Simulation summary

- reaction Ru(EtCp)(dmpd)* → Ru(CH3C(CH2)CC(CH2)CH3)(EtCp)* + H* on Ru(10-11), dmpd: 2,4-dimethylpentadienyl: rev-vdW-DF2 d(C–H) at the transition state for the bond being cleaved 1.60 angstrom, imaginary frequency of the transition state (magnitude, rigid slab) 1010 cm-1, net charge on the adsorbate at the saddle point (Bader partitioning) -0.29 e, ZPE(TS) − ZPE(reactant state) -0.21 eV
- reaction Mo((CH3)3CN)2* + O* → Mo(CH3C(CH2)(CH3)N)((CH3)3CN)* + OH* on Mo(111): rev-vdW-DF2 d(C–H) at the transition state for the bond being cleaved 1.48 angstrom, H···O distance in the TS geometry (bond making) 1.25 angstrom, imaginary frequency of the transition state (magnitude, rigid slab) 1447 cm-1, net charge on the adsorbate at the saddle point (Bader partitioning) -2.33 e, ZPE(TS) − ZPE(reactant state) -0.17 eV